NaLi3O4 (P1), P1 order; HSE06 (remark: doubtful: it includes the strain energy of another functional's geometry); configurational energy (Cm ordering taken as zero) -28.50 meV atom⁻¹
Ga2W3Nb3 (R32); r²SCAN; cell volume per atom 16.2 Å³ per atom